{"compound": "amorphous Si3N4 with 4.3 NH2 and 4.3 NH per nm²", "system": "aniline adsorbed, 1.16 nm² cell", "method": "r2SCAN+rVV10", "remark": "one patch of a glass that a learned potential made; the reference surface relaxed to a lower form; the slab has a lower form", "d(H_ads–N_surf), shortest [Å]": 2.11, "adsorbate net charge from Bader analysis [e]": -0.02}
{"compound": "amorphous SiO2 with 4.1 OH/nm²", "system": "H2 adsorbed on a full inhibitor layer of 1,2,4-triazole (bound by triazole + OH* → C2H2N3* + H2O; 3.4 per nm²), surface cell area 1.45 nm²", "method": "r2SCAN+rVV10", "remark": "one patch of a glass that a learned potential made; the slab has a lower form", "d(H_ads–N_surf), shortest [Å]": 2.73, "adsorbate net charge from Bader analysis [e]": 0.00}